DFT results

Al-Zr compound Al₃Zr in I4/mmm, complex of a Zr-site vacancy and F at an interstitial site (V_Zr–Fᵢ), D023 structure by r²SCAN (remark: not checked against measurements) -> E_f − E_f,min for F sites, Al-rich limit bounded by zero native defect formation energy 0.00 eV, E_f − E_f,min for F sites, Zr-rich limit bounded by zero native defect formation energy 1.50 eV, relative formation energy of F (most stable site = 0) at chemical potentials midway between the two limits 0.10 eV